DFT results

Calculations on the Er(Mg) defect in ordered Mg0.75Cd0.25Te (P-43m, no. 215) (ordered alloy, Er and Mg chemical potentials of 0 and 0 eV, respectively, referenced to the pure elements) with r²SCAN+rVV10 with HSE06 band edges (remark: the guest's 4f shell is frozen; not checked against measurements) yield a defect formation energy of the +1 charge state for E_F at the valence band edge of -1.95 eV, a defect formation energy of the -1 charge state for E_F at the valence band edge of 3.05 eV, a defect formation energy of the -2 charge state for E_F at the valence band edge of 6.41 eV, a defect formation energy of the -3 charge state for E_F at the valence band edge of 9.24 eV and a defect formation energy with E_F halfway between the VBM and CBM of -0.57 eV.
With r²SCAN+rVV10 with HSE06 band edges, we obtain for the Pd(Sb) defect in rhombohedral Sb2Te3 (R-3m, no. 166) (at the chemical-potential limit giving the lowest formation energy, Δμ(Pd) = -0.87 eV, Δμ(Sb) = -0.2 eV (elemental references)) (remark: an unsure finite-size correction; not checked against measurements) a defect formation energy of the -1 charge state for E_F at the valence band edge of 1.01 eV and a defect formation energy with E_F halfway between the VBM and CBM of 0.80 eV.
With r²SCAN with HSE06 band edges + a polaron self-interaction correction, we obtain for Ba on Dy's site in Dy2O3 (Ia-3) (on the 8a site with 6 O neighbours at a mean 2.28 Å, in the growth that favours it most, with chemical potentials relative to the elements of -4.64 eV for Ba and -7.83 eV for Dy) (remark: the guest's 4f shell is frozen; not checked against measurements) a defect formation energy of the 0 charge state for E_F at the valence band edge of 2.28 eV.
Calculations on the Mn(Si) defect in HfSiO4 (I41/amd, no. 141) (μ_i = μ_i(pure element) for every species) with hybrid DFT (HSE06) (remark: a hybrid suits this metal reservoir poorly; not checked against measurements) yield a defect formation energy of the -2 charge state for E_F at the valence band edge of 12.47 eV.
With r²SCAN with HSE06 band edges, we obtain for Mn on Al's site in Al7BN8 (Cm) (an ordered alloy, on the 4b site with 4 N neighbours at a mean 1.90 Å, in the growth that favours it most, with chemical potentials relative to the elements of -0.43 eV for Mn and -2.23 eV for Al) (remark: the host itself is unstable; the chemical potentials are unsure; an unsure finite-size correction; not checked against measurements) a defect formation energy of the +3 charge state for E_F at the valence band edge of -2.45 eV and a defect formation energy of the -3 charge state for E_F at the valence band edge of 14.29 eV.
With r²SCAN+rVV10 with HSE06 band edges, we obtain for interstitial Ag in Ge4Se3S (P-1) (an ordered alloy, in the growth that favours it most, with chemical potentials relative to the elements of 0 eV for Ag) (remark: a lower state may be missing; not checked against measurements) a defect formation energy of the +1 charge state for E_F at the valence band edge of 0.50 eV, a defect formation energy of the -1 charge state for E_F at the valence band edge of 2.40 eV and a defect formation energy with E_F halfway between the VBM and CBM of 1.22 eV.
With hybrid DFT (HSE06), we obtain for the Ga(Ta) defect in ferroelectric LiTaO3 (μ_i = μ_i(pure element) for every species) (remark: a hybrid suits this metal reservoir poorly; not checked against measurements) a defect formation energy of the +2 charge state for E_F at the valence band edge of 5.27 eV.
Calculations on the As(F) defect in rhombohedral YOF (μ_i = μ_i(pure element) for every species) with hybrid DFT (HSE06) (remark: an unsure finite-size correction; not checked against measurements) yield a defect formation energy of the +6 charge state for E_F at the valence band edge of -5.74 eV.
Calculations on the Pd(Zr) defect in ordered Hf0.5Zr0.5O2 (P21, no. 4) (atomically ordered alloy, growth limit most favourable to defect formation, palladium and zirconium chemical potentials of -0.08 and -9.04 eV, respectively, measured from the elements) with r²SCAN with HSE06 band edges (remark: not checked against measurements) yield a defect formation energy of the +3 charge state for E_F at the valence band edge of -0.15 eV, a defect formation energy of the +2 charge state for E_F at the valence band edge of 0.33 eV, a defect formation energy of the +1 charge state for E_F at the valence band edge of 1.19 eV, a defect formation energy of the 0 charge state for E_F at the valence band edge of 2.05 eV, a defect formation energy of the -1 charge state for E_F at the valence band edge of 4.16 eV and a defect formation energy of the -2 charge state for E_F at the valence band edge of 6.99 eV.
With r²SCAN with HSE06 band edges, we obtain for the Ca(Al) defect in ordered AlSb0.125As0.875 (F-43m, no. 216) (ordered alloy, 16e site, 4 As neighbours at a mean 2.48 Å, most favourable growth conditions, Δμ_Ca = -2.23 eV and Δμ_Al = -0.54 eV relative to the elements) (remark: not checked against measurements) a defect formation energy of the -1 charge state for E_F at the valence band edge of 2.66 eV and a defect formation energy with E_F halfway between the VBM and CBM of 1.83 eV.
Calculations on the Gd(Si) defect in α-Si3N4 (Wyckoff 6c, CN = 4 (N), d_avg = 1.74 Å, μ_i = μ_i(elemental phase)) with hybrid DFT (HSE06) (remark: an unsure finite-size correction; the guest's 4f shell is frozen; not checked against measurements) yield a defect formation energy of the -5 charge state for E_F at the valence band edge of 28.66 eV.
Calculations on the Ag(i) defect in ordered Ga0.75Al0.25P (P-43m, no. 215) (atomically ordered alloy, growth limit most favourable to defect formation, silver chemical potential of 0 eV measured from the element) with r²SCAN with HSE06 band edges (remark: a lower state may be missing; the defect may not keep this charge in a larger cell; not checked against measurements) yield a defect formation energy of the +2 charge state for E_F at the valence band edge of 2.33 eV.
With r²SCAN+rVV10 with HSE06 band edges, we obtain for Mn on Cd's site in wurtzite CdS (P63mc) (in the growth that favours it most, with chemical potentials relative to the elements of -0.76 eV for Mn and 0 eV for Cd) (remark: the defect may not keep this charge in a larger cell; not checked against measurements) a defect formation energy of the +2 charge state for E_F at the valence band edge of 0.68 eV.
With r²SCAN with HSE06 band edges, we obtain for the Pt(i) defect in ferroelectric LiNbO3 (R3c, no. 161) (optimal growth conditions for doping, Pt at 0 eV on a chemical-potential scale where the pure element is 0) (remark: a lower state may be missing; the guest may have taken a host atom's site; not checked against measurements) a defect formation energy of the +2 charge state for E_F at the valence band edge of -2.08 eV and a defect formation energy of the 0 charge state for E_F at the valence band edge of 4.49 eV.
Calculations on the Sc(Zn) defect in sphalerite ZnSe (at the chemical-potential limit giving the lowest formation energy, Δμ(Sc) = -2.38 eV, Δμ(Zn) = 0 eV (elemental references)) with r²SCAN with HSE06 band edges + a polaron self-interaction correction (remark: not checked against measurements) yield a defect formation energy of the 0 charge state for E_F at the valence band edge of 1.71 eV.
Calculations on the Rh(As) defect in monoclinic As2Se3 (Wyckoff 4e, CN = 3 (Se), ⟨d⟩ = 2.42 Å, best-case growth for incorporation, μ − μ(element) = -1.73 eV for Rh and -0.34 eV for As) with r²SCAN+rVV10 with HSE06 band edges + a polaron self-interaction correction (remark: not checked against measurements) yield a defect formation energy of the +1 charge state for E_F at the valence band edge of 1.66 eV.
Calculations on the Fe(Si) defect in Si2CN4 (Aea2, no. 41) (at chemical potentials of -0.31 eV (Fe) and -2.98 eV (Si) with respect to the elemental reference phases) with r²SCAN with HSE06 band edges (remark: the host itself is unstable; the chemical potentials are unsure; an unsure finite-size correction; not checked against measurements) yield a defect formation energy of the -3 charge state for E_F at the valence band edge of 14.39 eV.
Calculations on Bi on Al's site in MgAl2O4 spinel (Fd-3m) (with the pure elements as reservoirs) with hybrid DFT (HSE06) (remark: not checked against measurements) yield a defect formation energy of the -3 charge state for E_F at the valence band edge of 27.48 eV.
With hybrid DFT (HSE06), we obtain for the B(Te) defect in Bi3SbTe6 (R-3m, no. 166) (ordered alloy, Wyckoff position 3a, coordinated by 6 Bi at an average distance of 3.26 Å, chemical potentials referenced to the elemental phases) (remark: not checked against measurements) a defect formation energy of the +1 charge state for E_F at the valence band edge of 3.60 eV and a defect formation energy of the -3 charge state for E_F at the valence band edge of 5.23 eV.
With r²SCAN with HSE06 band edges, we obtain for the Cr(Al) defect in ordered In0.25Al0.75P (P-43m, no. 215) (atomically ordered alloy, growth limit most favourable to defect formation, chromium and aluminum chemical potentials of -0.4 and -0.74 eV, respectively, measured from the elements) (remark: not checked against measurements) a defect formation energy of the +2 charge state for E_F at the valence band edge of 1.21 eV, a defect formation energy of the +1 charge state for E_F at the valence band edge of 0.83 eV, a defect formation energy of the 0 charge state for E_F at the valence band edge of 1.47 eV, a defect formation energy of the -1 charge state for E_F at the valence band edge of 3.01 eV, a defect formation energy of the -2 charge state for E_F at the valence band edge of 5.35 eV and a defect formation energy with E_F halfway between the VBM and CBM of 1.47 eV.
With r²SCAN+rVV10 with HSE06 band edges, we obtain for the Ag(i) defect in ordered Mg0.5Zn0.5Se (P-4m2, no. 115) (atomically ordered alloy, growth limit most favourable to defect formation, silver chemical potential of 0 eV measured from the element) (remark: a lower state may be missing; not checked against measurements) a defect formation energy of the +1 charge state for E_F at the valence band edge of -0.14 eV, a defect formation energy of the -1 charge state for E_F at the valence band edge of 5.50 eV and a defect formation energy with E_F halfway between the VBM and CBM of 1.33 eV.
With r²SCAN+rVV10 with HSE06 band edges + a hydrogenic model with r²SCAN's band mass, we obtain for the Si(i) defect in rock-salt PbSe (optimal growth conditions for doping, Si at 0 eV on a chemical-potential scale where the pure element is 0) (remark: a lower state may be missing; not checked against measurements) a defect formation energy of the +1 charge state for E_F at the valence band edge of 2.00 eV and a defect formation energy of the 0 charge state for E_F at the valence band edge of 2.72 eV.
Calculations on the Ge(As) defect in ordered AlSb0.5As0.5 (P-4m2, no. 115) (atomically ordered alloy, growth limit most favourable to defect formation, germanium and arsenic chemical potentials of 0 and -1.22 eV, respectively, measured from the elements) with r²SCAN+rVV10 with HSE06 band edges (remark: not checked against measurements) yield a defect formation energy of the 0 charge state for E_F at the valence band edge of 0.87 eV, a defect formation energy of the -1 charge state for E_F at the valence band edge of 0.98 eV and a defect formation energy with E_F halfway between the VBM and CBM of 0.32 eV.
With r²SCAN+rVV10 with HSE06 band edges, we obtain for the Ag(i) defect in alpha-Bi2Se3 (optimal growth conditions for doping, Ag at 0 eV on a chemical-potential scale where the pure element is 0) (remark: a lower state may be missing; not checked against measurements) a defect formation energy of the +1 charge state for E_F at the valence band edge of -0.25 eV and a defect formation energy with E_F halfway between the VBM and CBM of 0.16 eV.